r²SCAN run on tetragonal FeGa (100) (P4/mmm, #123) finished: surface energy = 1.45 J/m2
r²SCAN run on Y8CuP5S3 (P63/mmc) finished: ratio of the second-greatest to the greatest of the three principal plasma energies = 1, share of sunlight that a flat surface absorbs = 56 %, transmittance of daylight through a film 10 nm thick = 64 %, plasmonic quality −ε1/ε2 at 633 nm = 0.00, reflectance at 633 nm = 25 %, contrast of the reflectance between polarisations at 633 nm = 10 points
r²SCAN, from the Fermi surface run on Ta4ReRu (Cmmm) finished: mean plasma frequency = 4.94 eV
r²SCAN+U run on orthorhombic Sr2CuNiO4 (Amm2, #38) finished: calculated band gap = 1.23 eV
r²SCAN run on L12 Fe3Pt (Pm-3m, #221) finished: formation energy = -0.15 eV/atom
r²SCAN run on zinc silicate-III (Pnma, #62) finished: lattice thermal conductivity in its best direction at 300 K by the Boltzmann equation in r2SCAN = 12.71 W/(m K), rise in the lattice thermal conductivity in r2SCAN at 300 K with one isotope of each element = 2.9 %
derived from AMSET without the carriers' screening of phonons (r²SCAN's bands fitted to HSE06's, with spin-orbit coupling), and from the phonons' Boltzmann equation (r²SCAN+rVV10) run on LaIr4Sn2GeSb9 (P1), temperature: 300, bands: hse06, carriers: electrons, doping: 19 finished: peak figure of merit with electrons at 300 K for the calculated lattice = 0.23
anisotropic Eliashberg theory in r²SCAN run on hexagonal Zr7TaN8 (P6_3/mmc, #194) finished: superconducting temperature by anisotropic Eliashberg theory in r2SCAN = 5.4 K
r²SCAN run on Ta8MoGa2Sn (P42/mmc) finished: formation energy = -0.12 eV/atom
HSE06 run on Mg3MoN4 (P-43m), temperature: 300 finished: lattice thermal conductivity in its best direction at 300 K by the Boltzmann equation in HSE06 = 46.44 W/(m K), mean lattice thermal conductivity with one isotope of each element at 300 K by the Boltzmann equation in HSE06 = 50.99 W/(m K), share of the heat-carrying phonons' scattering that is by four-phonon collisions at 300 K by the Boltzmann equation in HSE06 = 2.1 %, free path beyond which half of the heat is carried at 300 K by the Boltzmann equation in HSE06 = 117.4 nm, lattice thermal conductivity along a at 300 K by the Boltzmann equation in HSE06 = 46.44 W/(m K), lattice thermal conductivity along b at 300 K by the Boltzmann equation in HSE06 = 46.44 W/(m K)
r²SCAN run on β-HfMo2O8 (C2/c), (22-1) surface (remark: perhaps lowered by a distortion) finished: surface energy = 0.66 J/m2
r²SCAN's bands with HSE06's correction to the gap (with spin-orbit coupling) run on pyrite-type PtP2 (Pa-3), temperature: 600, doping: 21 finished: calculated band gap with spin-orbit coupling, negative for an overlap = 1.68 eV
r²SCAN+U run on monoclinic Sr2Ni3O8 (C2/m, #12) finished: volume = 12.0 Å³/atom
Boltzmann equation in r²SCAN run on orthorhombic Be6SiO8 (Cmc2_1, #36) finished: share of the lattice thermal conductivity that is tunnelling between modes at 300 K by the Boltzmann equation in r2SCAN = 0.71 %, ratio of the best direction's lattice thermal conductivity to the worst's at 300 K by the Boltzmann equation in r2SCAN = 1.84, lattice thermal conductivity in r2SCAN at 300 K in the worst direction = 67.6 W/(m K), mean width of the phonons, as a share of their frequency, at 300 K by the Boltzmann equation in r2SCAN = 0.25 %, mean lattice thermal conductivity at 300 K by the Boltzmann equation in r2SCAN = 91.25 W/(m K)
Boltzmann equation in PET-MAD, on a structure that the potential relaxed and DFT didn't run on cubic Cs8SnSb4 (Fd-3m, #227), temperature: 300 finished: share of the lattice thermal conductivity that is tunnelling between modes at 300 K by the Boltzmann equation in a learned potential = 20.00 %, share of the heat-carrying phonons' scattering that is by four-phonon collisions at 300 K by the Boltzmann equation in a learned potential = 7.0 %, free path beyond which half of the heat is carried at 300 K by the Boltzmann equation in a learned potential = 29.2 nm, lattice thermal conductivity along a at 300 K by the Boltzmann equation in a learned potential = 0.38 W/(m K), lattice thermal conductivity along b at 300 K by the Boltzmann equation in a learned potential = 0.38 W/(m K), lattice thermal conductivity along c at 300 K by the Boltzmann equation in a learned potential = 0.38 W/(m K)
Boltzmann equation in PET-MAD, on a structure that the potential relaxed and DFT didn't run on monoclinic AlWO4 (C2/m, #12), temperature: 300, grain: 50 finished: share of the lattice thermal conductivity that is tunnelling between modes at 300 K by the Boltzmann equation in a learned potential = 1.48 %, share of the heat-carrying phonons' scattering that is by four-phonon collisions at 300 K by the Boltzmann equation in a learned potential = 2.8 %, free path beyond which half of the heat is carried at 300 K by the Boltzmann equation in a learned potential = 62.7 nm, lattice thermal conductivity along a at 300 K by the Boltzmann equation in a learned potential = 24.66 W/(m K), lattice thermal conductivity along b at 300 K by the Boltzmann equation in a learned potential = 42.45 W/(m K), lattice thermal conductivity along c at 300 K by the Boltzmann equation in a learned potential = 23.62 W/(m K)